Calculated properties

1. freestanding (101)-oriented tetragonal HfO₂ (P42/nmc) thin film with a thickness of 5 cation layers, 5 adsorbed H₂O per face per 45 Å² surface unit cell, indices based on a 3.6 × 3.6 × 5.2 Å unit cell: r2SCAN+rVV10 (remark: the same calculation in HSE06 missed its lab check; it may have no barrier to the lower form; some molecules are loosely bound and turn easily; sensitive to the arrangement of H; only metastable; the k-mesh can miss a band edge) ionisation energy from the bulk band edge (mean of both faces) 5.62 eV
2. unsupported (100) nanosheet of 7 cation layers taken from cubic rock-salt MgO (Fm-3m), 3×3 cell, bare, 1 Be_Mg per 79 Å² cell, dopants in the middle layers: one-shot HSE06 on r2SCAN+rVV10 orbitals and geometries (remark: not checked against measurements; the k-mesh can miss a band edge) ionization energy of the surface with the higher vacuum level 6.28 eV, ionisation energy I measured to the lower of the slab's two vacuum levels 5.95 eV, electron affinity of the surface with the higher vacuum level 1.46 eV, EEA on the low-vacuum-level side of the slab 1.14 eV, theoretical band gap Eg (counting any surface states) 4.82 eV
3. isolated slab with 6 metal-atom layers built from bulk P21/c Hf₀.₅Zr₀.₅O₂ in the (-111) orientation, Hf and Zr in alternate planes, 2×1 cell, bare, doped with 1 Si for Hf per 88 Å² cell, dopants in the second cation layer: one-shot HSE06 on r2SCAN+rVV10 orbitals and geometries (remark: not checked against measurements; the k-mesh can miss a band edge) depth of the valence band maximum below the vacuum level of the face near the dopants 7.40 eV, ionisation potential of the surface furthest from the dopants 7.59 eV, dopant-side electron affinity 2.34 eV, E_vac − E_CBM at the far surface 2.52 eV, theoretical band gap Eg (counting any surface states) 5.06 eV
4. a free-standing (001) film of 10 cation layers cut from rutile (P42/mnm) TiO2, 2×2 cell, with 4 × (O replaced by 2 F) on each face per 84 Å² cell: r2SCAN+rVV10 (remark: not checked against measurements; the k-mesh can miss a band edge) E_vac − E_VBM averaged over both surfaces 8.75 eV, E_vac − E_CBM averaged over both faces 6.25 eV, theoretical band gap Eg (counting any surface states) 2.50 eV
5. freestanding (101)-oriented tetragonal ZrO₂ (P42/nmc) thin film with a thickness of 6 cation layers, indexed on a 3.6 × 3.6 × 5.2 Å cell, with 2 H2O taken up on each face, doped with 2 Gd for Zr and 1 O vacancy per 45 Å² cell, dopants in the outermost cation layer: one-shot HSE06 on r2SCAN+rVV10 orbitals and geometries (remark: not checked against measurements; sensitive to the arrangement of H; the k-mesh can miss a band edge; 4f levels left out) depth of the valence band maximum below the vacuum level of the face near the dopants 6.47 eV, ionisation potential of the surface furthest from the dopants 7.70 eV, dopant-side electron affinity 0.84 eV, E_vac − E_CBM at the far surface 2.07 eV, theoretical band gap Eg (counting any surface states) 5.63 eV
6. freestanding (110)-oriented tetragonal Hf₀.₅Zr₀.₅O₂ (P42/nmc) thin film with a thickness of 6 cation layers, indexed on a 3.6 × 3.6 × 5.2 Å cell, Hf and Zr in alternate planes, with 1 × (3 O replaced by 2 N) on each face per 26 Å² cell: r2SCAN+rVV10 (remark: not checked against measurements; it may have no barrier to the lower form; only metastable; the k-mesh can miss a band edge) ionisation energy I measured to the lower of the slab's two vacuum levels 5.24 eV, electron affinity of the surface with the higher vacuum level 4.33 eV, EEA on the low-vacuum-level side of the slab 2.69 eV, theoretical band gap Eg (counting any surface states) 2.55 eV
7. freestanding (101)-oriented tetragonal Hf₀.₅Zr₀.₅O₂ (P42/nmc) thin film with a thickness of 6 cation layers, indexed on a 3.6 × 3.6 × 5.2 Å cell, Hf and Zr in alternate planes, bare, doped with 1 Y for Hf and 1 interstitial H per 45 Å² cell, dopants in the middle layers: one-shot HSE06 on r2SCAN+rVV10 orbitals and geometries (remark: not checked against measurements; the doped film is only metastable; the k-mesh can miss a band edge) ionization energy of the surface with the higher vacuum level 7.88 eV, ionisation energy I measured to the lower of the slab's two vacuum levels 7.70 eV, electron affinity of the surface with the higher vacuum level 2.45 eV, EEA on the low-vacuum-level side of the slab 2.27 eV, theoretical band gap Eg (counting any surface states) 5.43 eV
8. unsupported w-ZnO(0001) film (P6_3mc, 7 cation layers), 2×2 slab, 2 OH⁻ on the positive face and 2 H⁺ on the negative face, 1 Ca on the Zn sublattice per 36 Å² cell, in the outermost cation layer next to the H⁺-covered face: one-shot HSE06 on r2SCAN+rVV10 orbitals and geometries (remark: not checked against measurements; sensitive to the arrangement of H; the k-mesh can miss a band edge) ionization potential (IP) on the positive-polarization side 5.31 eV, ionisation energy at the polarisation's negative face 5.69 eV, Eea (positively polarised face) 2.70 eV, Eea (negatively polarised face) 3.08 eV, theoretical band gap Eg (counting any surface states) 2.61 eV
9. antipolar o-Hf₀.₅Zr₀.₅O₂ (001) film (Pbca, freestanding, 6 cation layers thick), indexed on a 10.0 × 5.2 × 5.1 Å cell, Hf and Zr in alternate planes, bare, doped with 1 Ge for Hf per 53 Å² cell, dopants in the middle layers: one-shot HSE06 on r2SCAN+rVV10 orbitals and geometries (remark: not checked against measurements; the k-mesh can miss a band edge) ionization energy of the surface with the higher vacuum level 7.90 eV, ionisation energy I measured to the lower of the slab's two vacuum levels 7.79 eV, electron affinity of the surface with the higher vacuum level 2.82 eV, EEA on the low-vacuum-level side of the slab 2.71 eV, theoretical band gap Eg (counting any surface states) 5.08 eV
10. 6-cation-layer unsupported (101) slab of anatase TiO₂ (space group I41/amd), 2×1 cell, bare faces, 1 tantalum in place of titanium and 1 nitrogen in place of oxygen per 39 Å² cell, dopants in the second cation layer: r2SCAN+rVV10 (remark: not checked against measurements; the k-mesh can miss a band edge) depth of the valence band maximum below the vacuum level of the face near the dopants 7.70 eV, ionisation potential of the surface furthest from the dopants 7.42 eV, dopant-side electron affinity 5.34 eV, E_vac − E_CBM at the far surface 5.05 eV, theoretical band gap Eg (counting any surface states) 2.37 eV
11. a free-standing (101) film of 6 cation layers cut from tetragonal (P42/nmc) Hf0.5Zr0.5O2, indexed on a 3.6 × 3.6 × 5.2 Å cell, Hf and Zr in alternate planes, bare, doped with 2 Lu for Hf and 1 O vacancy per 45 Å² cell, dopants in the outermost cation layer: one-shot HSE06 on r2SCAN+rVV10 orbitals and geometries (remark: not checked against measurements; the doped film is only metastable; the k-mesh can miss a band edge; 4f levels left out) depth of the valence band maximum below the vacuum level of the face near the dopants 7.44 eV, ionisation potential of the surface furthest from the dopants 7.76 eV, dopant-side electron affinity 1.92 eV, E_vac − E_CBM at the far surface 2.24 eV, theoretical band gap Eg (counting any surface states) 5.52 eV
12. a free-standing (111) film of 6 cation layers cut from monoclinic (P21/c) ZrO2, bare, doped with 1 Si for Zr per 49 Å² cell, dopants in the second cation layer: one-shot HSE06 on r2SCAN+rVV10 orbitals and geometries (remark: not checked against measurements; the k-mesh can miss a band edge) depth of the valence band maximum below the vacuum level of the face near the dopants 7.59 eV, ionisation potential of the surface furthest from the dopants 7.62 eV, dopant-side electron affinity 2.34 eV, E_vac − E_CBM at the far surface 2.36 eV, theoretical band gap Eg (counting any surface states) 5.25 eV